{"formula": "As2 Ga1 Ni7 Sb2", "sg": "No. 139", "xc": "r2SCAN meta-GGA", "CIELAB lightness L*": 83, "a* coordinate in CIELAB color space": -1, "yellowness (b*)": 4, "chroma in the CIE L*a*b* colour space": 4}